[r2SCAN with HSE06's shift] amorphous Hf51Ti27Al22 oxide (remark: a learned potential made the glass): calculated optical band gap (Tauc) = 4.286 eV, optical constant n at 633 nm = 2.096